Task: estimate the collision-limit rate theory on ωB97M-V//ωB97X-D3(BJ) result for the protolytic elimination of HCl from IrCl(CO)3 + HCOOH to form Ir(HCOO)(CO)3 in the gas phase (remark: this method missed its lab check on rates; no saddle was found, and the real rate may be far lower; a second search found a slower path, over a saddle).
Answer: base-10 logarithm of an upper limit to the limiting high-pressure rate constant k_∞ in cm³ molecule⁻¹ s⁻¹ at 100 °C -16.7, base-10 logarithm of an upper limit to the limiting high-pressure rate constant k_∞ in cm³ molecule⁻¹ s⁻¹ at 200 °C -15.4, base-10 logarithm of an upper limit to the limiting high-pressure rate constant k_∞ in cm³ molecule⁻¹ s⁻¹ at 300 °C -14.5 and base-10 logarithm of an upper limit to the limiting high-pressure rate constant k_∞ in cm³ molecule⁻¹ s⁻¹ at 400 °C -13.9

Q: What does collision theory for hard spheres 5 Å across give for gas-phase ligand exchange between MoO2F2 and AlCl3 to form MoO2ClF and AlCl2F (remark: not checked against measurements; no saddle was found, and the real rate may be far lower)?
A: The base-10 logarithm of an upper limit to the limiting high-pressure rate constant k_∞ in cm³ molecule⁻¹ s⁻¹ at 100 °C is -9.6, the base-10 logarithm of an upper limit to the limiting high-pressure rate constant k_∞ in cm³ molecule⁻¹ s⁻¹ at 200 °C is -9.5, the base-10 logarithm of an upper limit to the limiting high-pressure rate constant k_∞ in cm³ molecule⁻¹ s⁻¹ at 300 °C is -9.5 and the base-10 logarithm of an upper limit to the limiting high-pressure rate constant k_∞ in cm³ molecule⁻¹ s⁻¹ at 400 °C is -9.5.

Q: What does collision theory for hard spheres 5 Å across give for gas-phase ligand exchange between IrF6 and AlI3 to form IrF5I and AlFI2 (remark: not checked against measurements; no saddle was found, and the real rate may be far lower; one step's saddle wasn't found in DFT)?
A: The base-10 logarithm of an upper limit to the limiting high-pressure rate constant k_∞ in cm³ molecule⁻¹ s⁻¹ at 100 °C is -9.8, the base-10 logarithm of an upper limit to the limiting high-pressure rate constant k_∞ in cm³ molecule⁻¹ s⁻¹ at 200 °C is -9.7, the base-10 logarithm of an upper limit to the limiting high-pressure rate constant k_∞ in cm³ molecule⁻¹ s⁻¹ at 300 °C is -9.7 and the base-10 logarithm of an upper limit to the limiting high-pressure rate constant k_∞ in cm³ molecule⁻¹ s⁻¹ at 400 °C is -9.6.

Task: estimate the collision theory for hard spheres 5 Å across result for the gas-phase oxidative addition RhCl(CO) + SiH2Cl2 → RhH(SiHCl2)Cl(CO) (remark: not checked against measurements; no saddle was found, and the real rate may be far lower; needs a change of spin, so may be far slower; may be far slower at low pressure).
Answer: upper bound on log10(k_∞/cm³ molecule⁻¹ s⁻¹) on the singlet surface at 100 °C -9.6, upper bound on log10(k_∞/cm³ molecule⁻¹ s⁻¹) on the singlet surface at 200 °C -9.5, upper bound on log10(k_∞/cm³ molecule⁻¹ s⁻¹) on the singlet surface at 300 °C -9.5 and upper bound on log10(k_∞/cm³ molecule⁻¹ s⁻¹) on the singlet surface at 400 °C -9.4

Q: What does collision theory for hard spheres 5 Å across give for gas-phase ligand exchange between MoOF4 and AlCl3 to form MoOClF3 and AlCl2F (remark: not checked against measurements; no saddle was found, and the real rate may be far lower; one step's saddle wasn't found in DFT)?
A: The base-10 logarithm of an upper limit to the limiting high-pressure rate constant k_∞ in cm³ molecule⁻¹ s⁻¹ at 100 °C is -9.6, the base-10 logarithm of an upper limit to the limiting high-pressure rate constant k_∞ in cm³ molecule⁻¹ s⁻¹ at 200 °C is -9.6, the base-10 logarithm of an upper limit to the limiting high-pressure rate constant k_∞ in cm³ molecule⁻¹ s⁻¹ at 300 °C is -9.5 and the base-10 logarithm of an upper limit to the limiting high-pressure rate constant k_∞ in cm³ molecule⁻¹ s⁻¹ at 400 °C is -9.5.

Q: What does collision-limit rate theory on r2SCAN-D4//ωB97X-D3(BJ) give for the gas-phase ligand exchange NbI5 + BH3 → NbHI4 + BH2I (remark: not checked against measurements; no saddle was found, and the real rate may be far lower; one step's saddle wasn't found in DFT)?
A: The base-10 logarithm of an upper limit to the limiting high-pressure rate constant k_∞ in cm³ molecule⁻¹ s⁻¹ at 100 °C is -9.5, the base-10 logarithm of an upper limit to the limiting high-pressure rate constant k_∞ in cm³ molecule⁻¹ s⁻¹ at 200 °C is -9.4, the base-10 logarithm of an upper limit to the limiting high-pressure rate constant k_∞ in cm³ molecule⁻¹ s⁻¹ at 300 °C is -9.3 and the base-10 logarithm of an upper limit to the limiting high-pressure rate constant k_∞ in cm³ molecule⁻¹ s⁻¹ at 400 °C is -9.2.

Q: What does collision-limit rate theory on PBE0-D3(BJ)//ωB97X-D3(BJ) give for the gas-phase ligand exchange In(CH3)3 + Al(C2H5)3 → In(C2H5)(CH3)2 + Al(C2H5)2(CH3) (remark: not checked against measurements; no saddle was found, and the real rate may be far lower)?
A: The base-10 logarithm of an upper limit to the limiting high-pressure rate constant k_∞ in cm³ molecule⁻¹ s⁻¹ at 100 °C is -9.6, the base-10 logarithm of an upper limit to the limiting high-pressure rate constant k_∞ in cm³ molecule⁻¹ s⁻¹ at 200 °C is -9.6, the base-10 logarithm of an upper limit to the limiting high-pressure rate constant k_∞ in cm³ molecule⁻¹ s⁻¹ at 300 °C is -9.5 and the base-10 logarithm of an upper limit to the limiting high-pressure rate constant k_∞ in cm³ molecule⁻¹ s⁻¹ at 400 °C is -9.5.

Q: What does collision-limit rate theory on PBE0-D3(BJ)//ωB97X-D3(BJ) give for the protolytic elimination of HF from HfF4 + N2H4 to form Hf(NH2NH)F3 in the gas phase (remark: the same calculation in ωB97M-V missed its lab check on rates; no saddle was found, and the real rate may be far lower; a second search found a slower path, over a saddle)?
A: The base-10 logarithm of an upper limit to the limiting high-pressure rate constant k_∞ in cm³ molecule⁻¹ s⁻¹ at 100 °C is -17.8, the base-10 logarithm of an upper limit to the limiting high-pressure rate constant k_∞ in cm³ molecule⁻¹ s⁻¹ at 200 °C is -16.0, the base-10 logarithm of an upper limit to the limiting high-pressure rate constant k_∞ in cm³ molecule⁻¹ s⁻¹ at 300 °C is -14.9 and the base-10 logarithm of an upper limit to the limiting high-pressure rate constant k_∞ in cm³ molecule⁻¹ s⁻¹ at 400 °C is -14.0.

Task: estimate the collision theory for hard spheres 5 Å across result for gas-phase ligand exchange between MoOF4 and AlI3 to form MoOF3I and AlFI2 (remark: not checked against measurements; no saddle was found, and the real rate may be far lower).
Answer: base-10 logarithm of an upper limit to the limiting high-pressure rate constant k_∞ in cm³ molecule⁻¹ s⁻¹ at 100 °C -9.7, base-10 logarithm of an upper limit to the limiting high-pressure rate constant k_∞ in cm³ molecule⁻¹ s⁻¹ at 200 °C -9.7, base-10 logarithm of an upper limit to the limiting high-pressure rate constant k_∞ in cm³ molecule⁻¹ s⁻¹ at 300 °C -9.6 and base-10 logarithm of an upper limit to the limiting high-pressure rate constant k_∞ in cm³ molecule⁻¹ s⁻¹ at 400 °C -9.6

Q: What does collision theory for hard spheres 5 Å across give for the gas-phase reaction MoCl5 + Si(NH2)3 → MoCl4 + SiCl(NH2)3 (second reactant: a molecular model of a K centre, which is a threefold Si with an unpaired electron; surface modeled: silicon nitride) (remark: not checked against measurements; no saddle was found, and the real rate may be far lower; the pair has a much lower bound form, so the molecule may stay on the site instead)?
A: The base-10 logarithm of an upper limit to the limiting high-pressure rate constant k_∞ in cm³ molecule⁻¹ s⁻¹ at 100 °C is -9.5, the base-10 logarithm of an upper limit to the limiting high-pressure rate constant k_∞ in cm³ molecule⁻¹ s⁻¹ at 200 °C is -9.5, the base-10 logarithm of an upper limit to the limiting high-pressure rate constant k_∞ in cm³ molecule⁻¹ s⁻¹ at 300 °C is -9.5 and the base-10 logarithm of an upper limit to the limiting high-pressure rate constant k_∞ in cm³ molecule⁻¹ s⁻¹ at 400 °C is -9.4.

Q: What does collision-limit rate theory on CCSD(T)//ωB97X-D3(BJ) give for the gas-phase oxidative addition CoCp(CO) + SiH4 → CoH(SiH3)Cp(CO) (remark: the same calculation in ωB97M-V missed its lab check on rates; no saddle was found, and the real rate may be far lower; a large T1 diagnostic; needs a change of spin, so may be far slower; may be far slower at low pressure)?
A: The upper bound on log10(k_∞/cm³ molecule⁻¹ s⁻¹) on the singlet surface at 100 °C is -9.4, the upper bound on log10(k_∞/cm³ molecule⁻¹ s⁻¹) on the singlet surface at 200 °C is -9.3, the upper bound on log10(k_∞/cm³ molecule⁻¹ s⁻¹) on the singlet surface at 300 °C is -9.3 and the upper bound on log10(k_∞/cm³ molecule⁻¹ s⁻¹) on the singlet surface at 400 °C is -9.2.

Task: estimate the collision-limit rate theory on PBE0-D3(BJ)//ωB97X-D3(BJ) result for the bimolecular gas-phase insertion step SiCl2 + ScCl3 → Sc(SiCl3)Cl2 (remark: the same calculation in ωB97M-V missed its lab check on rates; no saddle was found, and the real rate may be far lower; may be far slower at low pressure).
Answer: base-10 logarithm of an upper limit to the limiting high-pressure rate constant k_∞ in cm³ molecule⁻¹ s⁻¹ at 100 °C -9.5, base-10 logarithm of an upper limit to the limiting high-pressure rate constant k_∞ in cm³ molecule⁻¹ s⁻¹ at 200 °C -9.5, base-10 logarithm of an upper limit to the limiting high-pressure rate constant k_∞ in cm³ molecule⁻¹ s⁻¹ at 300 °C -9.5 and base-10 logarithm of an upper limit to the limiting high-pressure rate constant k_∞ in cm³ molecule⁻¹ s⁻¹ at 400 °C -9.4

Q: What does collision-limit rate theory on PW6B95-D3(BJ)//ωB97X-D3(BJ) give for the NiH(tmeda)Cl + Al(CH3)2Cl product channel of the gas-phase Ni(tmeda)Cl2 + AlH(CH3)2 reaction (tmeda: tetramethylethylenediamine) (remark: not checked against measurements; no saddle was found, and the real rate may be far lower; a ground state's spin is unsure)?
A: The base-10 logarithm of an upper limit to the limiting high-pressure rate constant k_∞ in cm³ molecule⁻¹ s⁻¹ at 100 °C is -9.6, the base-10 logarithm of an upper limit to the limiting high-pressure rate constant k_∞ in cm³ molecule⁻¹ s⁻¹ at 200 °C is -9.5, the base-10 logarithm of an upper limit to the limiting high-pressure rate constant k_∞ in cm³ molecule⁻¹ s⁻¹ at 300 °C is -9.5 and the base-10 logarithm of an upper limit to the limiting high-pressure rate constant k_∞ in cm³ molecule⁻¹ s⁻¹ at 400 °C is -9.5.

Q: What does collision theory for hard spheres 5 Å across give for the gas-phase insertion SiH2I2 + SiH2 → SiH2ISiH2I (remark: not checked against measurements; no saddle was found, and the real rate may be far lower; may be far slower at low pressure)?
A: The base-10 logarithm of an upper limit to the limiting high-pressure rate constant k_∞ in cm³ molecule⁻¹ s⁻¹ at 100 °C is -9.4, the base-10 logarithm of an upper limit to the limiting high-pressure rate constant k_∞ in cm³ molecule⁻¹ s⁻¹ at 200 °C is -9.3, the base-10 logarithm of an upper limit to the limiting high-pressure rate constant k_∞ in cm³ molecule⁻¹ s⁻¹ at 300 °C is -9.3 and the base-10 logarithm of an upper limit to the limiting high-pressure rate constant k_∞ in cm³ molecule⁻¹ s⁻¹ at 400 °C is -9.2.

Task: estimate the collision-limit rate theory on ωB97M-V//ωB97X-D3(BJ) result for gas-phase ligand exchange between SnCl2 and Zn(C2H5)2 to form Sn(C2H5)Cl and Zn(C2H5)Cl (remark: not checked against measurements; no saddle was found, and the real rate may be far lower).
Answer: base-10 logarithm of an upper limit to the limiting high-pressure rate constant k_∞ in cm³ molecule⁻¹ s⁻¹ at 100 °C -9.6, base-10 logarithm of an upper limit to the limiting high-pressure rate constant k_∞ in cm³ molecule⁻¹ s⁻¹ at 200 °C -9.6, base-10 logarithm of an upper limit to the limiting high-pressure rate constant k_∞ in cm³ molecule⁻¹ s⁻¹ at 300 °C -9.5 and base-10 logarithm of an upper limit to the limiting high-pressure rate constant k_∞ in cm³ molecule⁻¹ s⁻¹ at 400 °C -9.5

Q: What does collision-limit rate theory on PBE0-D3(BJ)//ωB97X-D3(BJ) give for the gas-phase reaction of Ni(CO)3 with SiH2Cl2 giving the oxidative-addition product NiH(SiHCl2)(CO)3 (remark: the same calculation in ωB97M-V missed its lab check on rates; no saddle was found, and the real rate may be far lower; may be far slower at low pressure; the bond is only partly broken in the product)?
A: The base-10 logarithm of an upper limit to the limiting high-pressure rate constant k_∞ in cm³ molecule⁻¹ s⁻¹ at 100 °C is -10.7, the base-10 logarithm of an upper limit to the limiting high-pressure rate constant k_∞ in cm³ molecule⁻¹ s⁻¹ at 200 °C is -11.4, the base-10 logarithm of an upper limit to the limiting high-pressure rate constant k_∞ in cm³ molecule⁻¹ s⁻¹ at 300 °C is -11.8 and the base-10 logarithm of an upper limit to the limiting high-pressure rate constant k_∞ in cm³ molecule⁻¹ s⁻¹ at 400 °C is -12.1.

Q: What does collision-limit rate theory on CCSD(T)//ωB97X-D3(BJ) give for the bimolecular gas-phase insertion step SiCl2 + HfI4 → Hf(SiCl2I)I3 (remark: the same calculation in ωB97M-V missed its lab check on rates; no saddle was found, and the real rate may be far lower; may be far slower at low pressure; the bond is only partly broken in the product)?
A: The base-10 logarithm of an upper limit to the limiting high-pressure rate constant k_∞ in cm³ molecule⁻¹ s⁻¹ at 100 °C is -9.6, the base-10 logarithm of an upper limit to the limiting high-pressure rate constant k_∞ in cm³ molecule⁻¹ s⁻¹ at 200 °C is -9.6, the base-10 logarithm of an upper limit to the limiting high-pressure rate constant k_∞ in cm³ molecule⁻¹ s⁻¹ at 300 °C is -9.7 and the base-10 logarithm of an upper limit to the limiting high-pressure rate constant k_∞ in cm³ molecule⁻¹ s⁻¹ at 400 °C is -10.0.

Q: What does collision-limit rate theory on CCSD(T)//ωB97X-D3(BJ) give for the gas-phase abstraction SiH3CH3 + Br → SiH2CH3 + HBr (remark: this method's rates of abstraction were about tenfold off measurements; no saddle was found, and the real rate may be far lower)?
A: The base-10 logarithm of an upper limit to the limiting high-pressure rate constant k_∞ in cm³ molecule⁻¹ s⁻¹ at 100 °C is -10.7, the base-10 logarithm of an upper limit to the limiting high-pressure rate constant k_∞ in cm³ molecule⁻¹ s⁻¹ at 200 °C is -10.0, the base-10 logarithm of an upper limit to the limiting high-pressure rate constant k_∞ in cm³ molecule⁻¹ s⁻¹ at 300 °C is -9.7 and the base-10 logarithm of an upper limit to the limiting high-pressure rate constant k_∞ in cm³ molecule⁻¹ s⁻¹ at 400 °C is -9.5.

Q: What does collision theory for hard spheres 5 Å across give for the gas-phase ligand exchange RhCl(PF3)2 + AlI3 → RhI(PF3)2 + AlClI2 (remark: not checked against measurements; no saddle was found, and the real rate may be far lower; the pair may be trapped as a complex)?
A: The base-10 logarithm of an upper limit to the limiting high-pressure rate constant k_∞ in cm³ molecule⁻¹ s⁻¹ at 100 °C is -9.8, the base-10 logarithm of an upper limit to the limiting high-pressure rate constant k_∞ in cm³ molecule⁻¹ s⁻¹ at 200 °C is -9.7, the base-10 logarithm of an upper limit to the limiting high-pressure rate constant k_∞ in cm³ molecule⁻¹ s⁻¹ at 300 °C is -9.7 and the base-10 logarithm of an upper limit to the limiting high-pressure rate constant k_∞ in cm³ molecule⁻¹ s⁻¹ at 400 °C is -9.7.

Task: estimate the collision theory for hard spheres 5 Å across result for the gas-phase reaction MoOCl4 + Si(O)(OSiH3)2 → MoO(OSiCl(OSiH3)2)Cl3 (second reactant: a molecular model of a silanone, which is an Si=O; surface modeled: silica) (remark: not checked against measurements; no saddle was found, and the real rate may be far lower).
Answer: base-10 logarithm of an upper limit to the limiting high-pressure rate constant k_∞ in cm³ molecule⁻¹ s⁻¹ at 100 °C -9.6, base-10 logarithm of an upper limit to the limiting high-pressure rate constant k_∞ in cm³ molecule⁻¹ s⁻¹ at 200 °C -9.6, base-10 logarithm of an upper limit to the limiting high-pressure rate constant k_∞ in cm³ molecule⁻¹ s⁻¹ at 300 °C -9.5 and base-10 logarithm of an upper limit to the limiting high-pressure rate constant k_∞ in cm³ molecule⁻¹ s⁻¹ at 400 °C -9.5

Q: What does collision theory for hard spheres 5 Å across give for the gas-phase oxidative addition Ru(PhEt) + SiH2Cl2 → RuH(SiHCl2)(PhEt) (PhEt: ethylbenzene) (remark: not checked against measurements; no saddle was found, and the real rate may be far lower; needs a change of spin, so may be far slower; may be far slower at low pressure)?
A: The upper bound on log10(k_∞/cm³ molecule⁻¹ s⁻¹) on the singlet surface at 100 °C is -9.6, the upper bound on log10(k_∞/cm³ molecule⁻¹ s⁻¹) on the singlet surface at 200 °C is -9.5, the upper bound on log10(k_∞/cm³ molecule⁻¹ s⁻¹) on the singlet surface at 300 °C is -9.5 and the upper bound on log10(k_∞/cm³ molecule⁻¹ s⁻¹) on the singlet surface at 400 °C is -9.4.

Q: What does collision-limit rate theory on r2SCAN-D4//ωB97X-D3(BJ) give for the protolytic elimination of HCl from IrCl(CO)3 + CH3OH to form Ir(CH3O)(CO)3 in the gas phase (remark: the same calculation in ωB97M-V missed its lab check on rates; no saddle was found, and the real rate may be far lower)?
A: The base-10 logarithm of an upper limit to the limiting high-pressure rate constant k_∞ in cm³ molecule⁻¹ s⁻¹ at 100 °C is -21.3, the base-10 logarithm of an upper limit to the limiting high-pressure rate constant k_∞ in cm³ molecule⁻¹ s⁻¹ at 200 °C is -18.9, the base-10 logarithm of an upper limit to the limiting high-pressure rate constant k_∞ in cm³ molecule⁻¹ s⁻¹ at 300 °C is -17.3 and the base-10 logarithm of an upper limit to the limiting high-pressure rate constant k_∞ in cm³ molecule⁻¹ s⁻¹ at 400 °C is -16.2.

Task: estimate the collision theory for hard spheres 5 Å across result for the gas-phase reaction of PtCl2(CO) with SiH2Cl2 giving the oxidative-addition product PtH(SiHCl2)Cl2(CO) (remark: not checked against measurements; no saddle was found, and the real rate may be far lower; may be far slower at low pressure).
Answer: base-10 logarithm of an upper limit to the limiting high-pressure rate constant k_∞ in cm³ molecule⁻¹ s⁻¹ at 100 °C -9.6, base-10 logarithm of an upper limit to the limiting high-pressure rate constant k_∞ in cm³ molecule⁻¹ s⁻¹ at 200 °C -9.5, base-10 logarithm of an upper limit to the limiting high-pressure rate constant k_∞ in cm³ molecule⁻¹ s⁻¹ at 300 °C -9.5 and base-10 logarithm of an upper limit to the limiting high-pressure rate constant k_∞ in cm³ molecule⁻¹ s⁻¹ at 400 °C -9.5

Q: What does collision theory for hard spheres 5 Å across give for the gas-phase oxidative addition IrCp(CO) + SiH4 → IrH(SiH3)Cp(CO) (remark: not checked against measurements; no saddle was found, and the real rate may be far lower; one step's saddle wasn't found in DFT; needs a change of spin, so may be far slower; may be far slower at low pressure)?
A: The upper bound on log10(k_∞/cm³ molecule⁻¹ s⁻¹) on the singlet surface at 100 °C is -9.4, the upper bound on log10(k_∞/cm³ molecule⁻¹ s⁻¹) on the singlet surface at 200 °C is -9.3, the upper bound on log10(k_∞/cm³ molecule⁻¹ s⁻¹) on the singlet surface at 300 °C is -9.3 and the upper bound on log10(k_∞/cm³ molecule⁻¹ s⁻¹) on the singlet surface at 400 °C is -9.3.